{"formula": "(111)-oriented bixbyite In₂O₃ with a bare surface", "case": "surface In atom (bonded to 5 O, and to O of the adsorbate; 1.1 Å below the adsorbate-free surface's top heavy atom) beside intact adsorbed MoO2Cl2, adsorbate coverage of 0.56 per nm²", "xc": "HSE06 ΔSCF on r2SCAN+rVV10 geometries", "remark": "its lab check passed, but had no case like this; its calibration, in a metal, may not carry over; at best metastable, as a reacted form is lower", "In 3d5/2 core ionization energy (relative to the vacuum level of the surface with no adsorbate, calibrated using one experimental peak) [eV]": 449.94}